Compound, Symmetry, Theory, Remark, Mixing enthalpy with respect to Pnma PbZrS3 and Pnma PbHfS3 [meV/atom]
ordered PbHf0.5Zr0.5S3, Pmc2_1, r2SCAN meta-GGA, doubtful: it includes the strain energy of another functional's geometry, 0.394
ordered PbHf0.75Zr0.25S3, Pm, r2SCAN meta-GGA, doubtful: it includes the strain energy of another functional's geometry, 0.271